Computed values

* a-Ge-Se-Te-Sb (27 at.% Se, 25 at.% Te and 12 at.% Sb, balance Ge): HSE06 (remark: a learned potential made the glass) theoretical gap without tail states 1.465 eV
* a-Te-Ge-Sb (23 at.% Ge and 11 at.% Sb, balance Te): HSE06 (remark: a learned potential made the glass) theoretical gap without tail states 1.215 eV
* a-Se-Si-S-Ge (18 at.% Si, 10 at.% S and 5 at.% Ge, balance Se): HSE06 (remark: a learned potential made the glass) theoretical gap without tail states 2.739 eV
* a-Te-Ge-Si (21 at.% Ge and 5 at.% Si, balance Te): HSE06 (remark: a learned potential made the glass) theoretical gap without tail states 1.338 eV
* a-Se-As-Ge-Si (16 at.% As, 14 at.% Ge and 11 at.% Si, balance Se): HSE06 (remark: a learned potential made the glass) theoretical gap without tail states 2.335 eV
* a-S-As-Se-Ga-Ge (27 at.% As, 24.5 at.% Se, 10 at.% Ga and 6 at.% Ge, balance S): HSE06 (remark: a learned potential made the glass) theoretical gap without tail states 2.379 eV
* amorphous Ge36Si8Se56: HSE06 (remark: a learned potential made the glass) theoretical gap without tail states 1.968 eV
* a-Se-Ge-Si (40 at.% Ge and 7 at.% Si, balance Se): r2SCAN+D3 (remark: a learned potential made the glass) theoretical gap without tail states 1.605 eV
* amorphous Ge24As5S35.5Te35.5: r2SCAN+D3 (remark: a learned potential made the glass) theoretical gap without tail states 1.385 eV
* a-Se-Ge (16 at.% Ge, balance Se): HSE06 (remark: a learned potential made the glass) theoretical gap without tail states 2.311 eV
* a-Te-Sb-Se-Si-Ge (23 at.% Sb, 20.7 at.% Se, 18 at.% Si and 12 at.% Ge, balance Te): HSE06 (remark: a learned potential made the glass) theoretical gap without tail states 1.501 eV
* a-Se-As-Si (16 at.% As and 7 at.% Si, balance Se): HSE06 (remark: a learned potential made the glass) theoretical gap without tail states 2.408 eV
* a-Te-Se-Si-Sb (23.2 at.% Se, 19 at.% Si and 6 at.% Sb, balance Te): HSE06 (remark: a learned potential made the glass) theoretical gap without tail states 1.717 eV
* a-Te-Ge-Se-Sb (36 at.% Ge, 18.3 at.% Se and 5 at.% Sb, balance Te): HSE06 (remark: a learned potential made the glass) theoretical gap without tail states 1.434 eV
* amorphous As50Ga7S43: HSE06 (remark: a learned potential made the glass) theoretical gap without tail states 2.065 eV
* amorphous Ge20As10Se70: HSE06 (remark: a learned potential made the glass) theoretical gap without tail states 2.337 eV